Calculated properties

When a neutral Teᵢ center in BaTe [Pm3̄m, No. 221] (Ba-rich environment, 32 atoms per supercell) is calculated with optB88-vdW, the defect formation enthalpy ΔHf is 4.02 eV.

We ran r2SCAN on a neutral Cu_Rh center (next to 1 Cu, 8 Hf and 5 Rh) in Hf₅Rh₄Cu [P4/mmm, No. 123] (supercell size: 40 atoms, reference: pure elements) and found that its defect formation enthalpy ΔHf is 1.46 eV.

We ran r2SCAN on a neutral V_Ni center (site 2 of 2) in HfTaNi₆ [P6̄m2, No. 187] (24 atoms/cell) and found that its near-Fermi-level density of states (DOS, window half-width ≈ 0.4 eV) is 0.476 states/eV per atom.

When the (110) Ca₅PdAu₄ surface [P4/mmm, No. 123] (10.0 Å thick film) is calculated with PBEsol, the near-Fermi-level density of states (DOS, window half-width ≈ 0.2 eV) is 0.597 states/eV per atom.

We ran HSE06 on a neutral La-on-Ir antisite in LaIrZn [Pnma] (24-atom cell) and found that its near-Fermi-level density of states (DOS, window half-width ≈ 0.4 eV) is 0.468 states/eV per atom.

When the (112̄0) ordered Mg₀.₅Hg₀.₅Te surface [P3m1, No. 156] (6.9 Å thick film) is calculated with HSE06, the computed bandgap energy is 2.35 eV.

When a B_Sn center in Cu₂ZnSnS₄ [I4̄, No. 82] (on 1 of 4 sublattice sites) is calculated with BEEF-vdW, the computed largest spacing between adjacent energy levels near the Fermi level is 0.610 eV and the computed energy gap between occupied and unoccupied states is 0.000 eV.

When the (001) ZrNiSi surface [P4/nmm, No. 129] (6.3 Å thick film) is calculated with LDA (remark: doubtful: it includes the strain energy of another functional's geometry), the γ_surf is 1.97 J/m².

When Au2CuZn4 [R-3m] is calculated with r2SCAN, the a-axis lattice constant is 4.315 Å and the lattice parameter c is 20.52 Å.

We ran PET-OMat-S (machine-learned potential) on ordered In₀.₈Ga₀.₂Te₀.₆Se₀.₄ [R3̄m, No. 166] and found that its elastic tensor component C44 is 13.85 GPa, its Voigt-Reuss-Hill Poisson ratio ν_VRH is 0.343, its isotropic aggregate VP is 3.132 km s⁻¹, its aggregate shear-wave velocity VS is 1.533 km s⁻¹ and its Debye temperature from elastic wave velocities is 168.5 K.

We ran r2SCAN on a Co_Ag center (next to 7 Ag and 3 Te) in RbAg₃Te₂ [P1̄, No. 2] (on 1 of 18 sublattice sites) and found that its net spin magnetisation per cell is 2 μB and its maximum local spin moment is 1.877 μB.

We ran r2SCAN on Co substituting for Ni in NiC2O4 [P21/c] (1 in 4) (remark: not the ground state) and found that its net spin magnetisation per cell is 9 μB and its maximum local spin moment is 2.642 μB.